First-principles data

an O vacancy near the interface of amorphous Al2O3 on amorphous InGaZnO4 (2.4 Å into the amorphous InGaZnO4 from interface 1, at a site bonded to 2 Ga + 1 Zn) was studied in r²SCAN (remark: one site in one model; shallow levels aren't counted; a nearby site is lower; a lower state of another sort isn't counted; a lower structure may be missing), where its equilibrium charge state over the entire bandgap of amorphous InGaZnO4 equals 2 e.
Within TASK, an O vacancy near the interface of amorphous HfO2 on amorphous InGaZnO4 (0.1 Å into the amorphous InGaZnO4 from interface 2, at a site bonded to 2 Hf + 1 In + 1 Zn) (remark: one site in one model; shallow levels aren't counted; a nearby site is lower; a lower state of another sort isn't counted; a lower structure may be missing) is found to have an equilibrium charge state over the entire bandgap of amorphous InGaZnO4 of 2 e.
an O vacancy with added F near the interface of amorphous SiO2 on amorphous InGaZnO4 (model 2) (6.6 Å into the amorphous InGaZnO4 from interface 1) was studied in r²SCAN (remark: one site in one model; shallow levels aren't counted), where its equilibrium charge state over the entire bandgap of amorphous InGaZnO4 equals 1 e.